r2SCAN predicts that La3Pd4 (space group R-3) has an a_hex of 14.013 Å and a hexagonal lattice constant c of 5.807 Å.

PBEsol predicts that HfO₂ in the polar orthorhombic Pca2_1 structure with Y replacing 6.25% and Si replacing 3.12% of the cations, charge-balanced by vacancies on 1.56% of the O sites (0 GPa, Hf₂₉Y₂SiO₆₃ quasirandom supercell, single configuration, single domain, 1-axis on the long axis, 3-axis on the polarization vector as defined from cubic fluorite) (remark: not checked against measurements) has a second-order elastic constant C11 of 341 GPa, a second-order elastic constant C22 of 364 GPa, a second-order elastic constant C33 of 373 GPa, a second-order elastic constant C23 of 124 GPa, a second-order elastic constant C13 of 114 GPa and a second-order elastic constant C12 of 133 GPa.

PBE0-D3(BJ)//ωB97X-D3(BJ) gives the reactant complex of the gas-phase oxidative addition Ir(MeCp) + SiH2Cl2 → IrH(SiHCl2)(MeCp) (triplet) (remark: not checked against measurements; strong spin-orbit coupling is left out) a ΔH(298 K) relative to separated reactants of -120.4 kJ/mol.

r2SCAN predicts that an O atom (bonded to 3 Ga; 3.22 Å from the defect) at an O vacancy (charge +2; the missing O was bonded to 2 In and 1 Ga; nearest metals In at 2.1 Å, In at 2.7 Å, Ga at 3.0 Å, Ga at 3.1 Å and Ga at 3.2 Å) in amorphous InGaO_x (In/Ga = 1/1) (remark: such values missed their lab check; a learned potential made the glass; includes a lasting rearrangement of the glass) has a C_Q(¹⁷O) of 6.27 MHz and an asymmetry parameter of the nuclear quadrupole interaction of 0.39.

RPBE//rev-vdW-DF2 gives the reaction BN(CH3)2* → N(CH3)2* + B* on Mo(111) (remark: not checked against measurements) a surface reaction energy ΔE, each adsorbate in its own cell of 0.34 eV.

DD-r2SCAN predicts that vanadium substituting for indium in c-indium oxide (global-minimum configuration found for each charge state) (remark: not checked against measurements) has a relaxation volume for q = +1, EF at the VBM of -8.5 Å3 and a ΔV_rel (q = +1, EF = EC) of -2.8 Å3.

HSE06 ΔSCF on r2SCAN geometries predicts that a Si_Ga-Hᵢ pair in CuAu-type GaInAs₂ (In and Ga in alternate (001) planes (the real alloy is mostly random), charge 0, atom: As with 1 Ga at 2.47 Å, 2 In at 2.62 Å and 1 Si at 2.95 Å, 2.9 Å from the defect) (remark: such values missed their lab check; one k-point can split like atoms by about 0.3 eV) has a binding-energy shift of the As 3d photoemission peak from its position in the defect-free material of -0.35 eV.

ωB97M-V/SMD//B3LYP-D4 with no outer waters predicts that [YF₆]³⁻(aq) (six-coordinate octahedral, total spin 0) has a HOMO level of -10.999 eV, a lowest unoccupied molecular orbital (LUMO) energy (state may be diffuse) of 0.958 eV, an implicit-solvent free energy of solvation of -1793.3 kJ/mol and a dipole moment about the center of mass of 0.02 D.

r2SCAN-D4/SMD//B3LYP-D4 with no outer waters gives the aqueous conversion of [Cu(C2O4)(H2O)4] (octahedral, doublet, ligand bound by 2 carboxyl O) to [Cu(C2O4)(H2O)2] (square planar, doublet, ligand bound by 2 carboxyl O) (balanced by liquid water; ligand, in any protonation state: oxalate) (remark: not checked against measurements) a standard Gibbs energy change (ΔG°, 25 °C) of 3.8 kJ/mol.

ωB97X-D3(BJ) gives gaseous Ti(GeH3)Cl3⁻ (doublet, anion of: trichloro(germyl)titanium) a widest angle at titanium between Ti–Cl and Ti–Ge bonds of 106 °.

PBE0-D3(BJ) predicts that gaseous MoF5(NH2) has a r_min(Mo–F), centre to ligand of 1.827 Å, a max. Mo-F bond length (central atom to ligand) of 1.849 Å, a R(Mo-N), central atom-ligand of 1.913 Å, an IAO atomic charge at the Mo center of 2.22 e and a QTAIM atomic charge q(Mo) at the central atom of 3.14 e.

CCSD(T)//ωB97X-D3(BJ) predicts that the gas-phase dissociation SiFBrI → SiFI + Br (remark: not checked against measurements) has a dissociation energy at 0 K of 2.08 eV.

ωB97X-D3(BJ) predicts that gaseous Sb(SiMe3)3⁻ (doublet, anion of: tris(trimethylsilyl)antimony) (remark: the ion is at best metastable) has a minimum center–ligand bond length r(Sb–Si) of 2.497 Å, a maximum Sb–Si distance (central atom to ligand) of 3.173 Å, a θ_min(Si–Sb–Si) of 86 ° and a largest ∠Si–Sb–Si of 95 °.

harmonic transition-state theory on RPBE//rev-vdW-DF2 gives C₂H₆(ads) → 2 CH₃(ads) on RhAl(110) with Al/Rh termination a 300 °C reverse rate constant per site at unit coverages, log10(k/s⁻¹) of -2.5 and a reactive sticking coefficient at 300 °C (log10) of -27.7.

PBEsol predicts that the band of the skeletal bend at Hf bonded to five O (mixed with the Hf-O stretch of O bonded to two Hf; skeletal bend at Hf bonded to seven O; the higher in wavenumber of 2 such; one mode per cell) at the reacting site after the step O-H* + Hf(OMe)4 → O-Hf(OMe)3* + MeOH on hydroxylated m-HfO₂(-111) (2.3 terminal OH and 2.3 μ-OH per nm²) (1.3 nm² surface cell) (remark: not checked against measurements; the product may have lower forms) has an infrared intensity I⊥ (per cell, field perpendicular to the surface plane) of 27 km/mol.

ωB97M-V//ωB97X-D3(BJ) predicts that the gas-phase dissociative electron attachment e⁻ + AlCl2(OH2) → AlCl2⁻ + H2O (remark: not checked against measurements) has a minimum energy thermochemically required for the reaction at 0 K of -1.63 eV.

ωB97M-V/SMD//B3LYP-D4 predicts that the second transition state in the aqueous cleavage of the Si-Si bond of SiH2(OH)-SiH2BH3⁻ (a cluster model of boron-doped silicon) by F⁻ (3 further explicit waters, etchant at 1 mol/L, associative path; at this point: Si-Si breaks and 2 H transfers) (remark: continuum solvation is poor at so high a charge) has a Wiberg bond order (WBO) of the silicon–silicon bond to the leaving group of 0.09, a central Si atomic charge (IAO) of 1.42 e and an IAO-derived partial atomic charge on the Si being displaced of -0.18 e.

ωB97M-V//ωB97X-D3(BJ) gives the gas-phase dissociative electron attachment e⁻ + SiH2Et2 → SiH2Et + C2H5⁻ (remark: not checked against measurements) a minimum energy thermochemically required for the reaction at 0 K of 3.93 eV.

DD-RSH-CAM gives Si on O's site in wurtzite ZnO (space group P63mc) (remark: a further charge may be stable) a highest thermodynamically stable charge state of 4 e and a lowest stable charge state q of 0.00 e.

r2SCAN+rVV10//rev-vdW-DF2 gives the surface reaction MoOBr₂(a) → MoBr₂(a) + O(a) on the Si termination of hexagonal MoSi₂(10-11) (remark: this method puts whole depositions too far uphill) a surface reaction energy ΔE, each adsorbate in its own cell of 0.06 eV.

ωB97X-D3(BJ) gives gaseous BaF2⁻ (doublet, anion of: barium difluoride) a zero-point energy correction of 0.053 eV.

HSE06 gives self-trapped holes (a peroxide at charge +2) in amorphous InGaZnO4 of low density (4.75 g/cm³) (on atoms within a few Å of an O site at the top of the valence band, originally bonded to Zn at 1.87 Å, In at 2.08 Å, In at 2.10 Å, Fermi level at the conduction band minimum, against the perfect film) (remark: a learned potential made the glass; not checked against measurements, and a related check on crystals missed; one site in one model) a defect formation energy, q = +2 of 3.72 eV.

r2SCAN with HSE06 band edges gives Sn_Ta in anosovite-type tantalum(V) nitride (8f site, 6-fold N coordination, ⟨d⟩ = 2.09 Å) (remark: this method missed its lab check) a trap level Et − Ev (−/3+) of 0.46 eV and a trap depth Ec − Et (−/3+) of 1.81 eV.

TASK on r2SCAN geometries gives SiGe (F-43m) with In on 0.926% of the Ge sites (2.2×10²⁰ cm⁻³) (ordered alloy, periodic array of neutral dopants, at the undoped r2SCAN lattice, no spin-orbit coupling) (remark: not checked against measurements) an EV − EF (undoped host with the same number of holes in jellium) of 0.153 eV.

r2SCAN gives silicon (space group Fd-3m) (under uniaxial tension along [111], all other stress components relaxed) a shortest Si–Si bond length at peak stress among bonds present in the unstrained crystal of 2.38 Å and a d_max(Si–Si) at peak stress over the neighbour pairs of the undeformed lattice of 2.74 Å.

r2SCAN+rVV10 gives the polar Pca2₁ phase of HfO₂ with 9.38 cat.% Pb and compensating vacancies on 4.69% of O sites (0 GPa, Hf₂₉Pb₃O₆₁ quasirandom supercell, single configuration, single domain, 1-axis on the long axis, 3-axis on the polarization vector as defined from cubic fluorite) (remark: not checked against measurements) a 33 component of the piezoelectric stress tensor e of -1.50 C m⁻², a 31 component of the piezoelectric stress tensor e of -1.98 C m⁻², a 32 component of the piezoelectric stress tensor e of -2.06 C m⁻², a 15 component of the piezoelectric stress tensor e of -0.33 C m⁻² and a 24 component of the piezoelectric stress tensor e of 0.49 C m⁻².

transition-state theory on optB88-vdW//r2SCAN+rVV10 predicts that the reaction HfCp(NMe2)3 → C11H22HfN3* + H* (by C-H scission; HfCp(NMe2)3 = (cyclopentadienyl)tris(dimethylamido)hafnium) at a full inhibitor layer of benzaldehyde (bound by benzaldehyde → C7H5O* + ½ H2; 2.0 per nm²) on bare W(110) (1.48 nm² cell, gas at 10 Pa) (remark: not checked against measurements; a product has no bond to the surface, and might desorb; an unconfirmed saddle; assumes that the H is carried off; with estimated vibrations) has a log10 of the net turnover frequency in s⁻¹ at 150 °C, neglecting competing reactions of -6.6, a log10 of the net turnover frequency in s⁻¹ at 250 °C, neglecting competing reactions of -6.7 and a log10 of the net turnover frequency in s⁻¹ at 350 °C, neglecting competing reactions of -6.7.

HSE06 on r2SCAN+rVV10 geometries predicts that the tetragonal P42/nmc phase of ZrO₂ with Al (6.25% of cation sites) and Gd (6.25% of cation sites), charge-balanced by vacancies on 3.12% of the O sublattice (unstressed, disorder represented by a single Zr₂₈Al₂Gd₂O₆₂ quasirandom cell) (remark: not checked against measurements; a more distorted form of the stress-free polar phase is lower; 4f levels left out) has an E_HOMO − E_HOMO(polar Pca2_1 phase), anion-aligned of -0.05 eV and an E_CBM − E_CBM(polar Pca21 phase), aligned at the anions of 0.56 eV.

HSE06 on r2SCAN geometries predicts that a Zn atom (bonded to 4 O; 3.88 Å from the defect) (the lower in coupling of 2 such) at an O vacancy (charge 0; the missing O was bonded to 1 In and 3 Zn; nearest metals Zn at 1.4 Å, Zn at 1.8 Å, In at 2.0 Å, Zn at 2.5 Å and Zn at 3.1 Å) in amorphous In-Zn oxide (In:Zn = 1:3) (remark: such values missed their lab check; a learned potential made the glass; the structure isn't a minimum in HSE06) has a nuclear quadrupole coupling constant C_Q of ⁶⁷Zn of -22.6 MHz.

LC-ωPBE-D3(BJ)/SMD//B3LYP-D4 predicts that wet-chemical scission of the zirconium silicate model compound Si(OH)₃–OZr(OH)₃ at its Si–O linkage by F⁻ in aqueous medium (explicit solvation by 3 further H2O, 1 mol dm⁻³ etchant, by an associative mechanism) (remark: this method missed its lab check; the change with temperature is unreliable; the metal has fewer neighbors than in many solids, so may react far more easily than its film; the metal may hold too few waters; forms with a further bridge, which can be much lower, were left out) has a log10(k_Eyring/s⁻¹) per bond at 80 °C with 1 mol/L etchant of 1.7.

DD-PBE0 on HSE06 geometries predicts that C on O's site in α-Al2O3 (space group R-3c) (charge +1, spin 1/2, about C1 symmetry, nucleus: C with 1 O at 1.56 Å and 3 Al at 1.94 to 2.06 Å, part of the defect and with the most spin) (remark: this charge is never the stable one) has a ¹³C isotropic hyperfine parameter a_iso of 61.2 MHz, an axial component b of the carbon-13 hyperfine tensor (A∥ = a + 2b) of 70.5 MHz and a spin density integrated over the atom's Voronoi cell of 0.691 electrons.

LAK on r2SCAN geometries predicts that a Ga atom (bonded to 4 O; 3.22 Å from the defect) at interstitial H (charge -1; as H on metal; nearest metals In at 1.7 Å, Zn at 2.8 Å, In at 3.1 Å, Ga at 3.2 Å and Ga at 3.2 Å) in amorphous In-Ga-Zn-O (In:Ga:Zn = 3:2:1) (remark: such values missed their lab check; a learned potential made the glass; usually not the lowest form at this charge) has a C_Q(⁷¹Ga) of -19.2 MHz.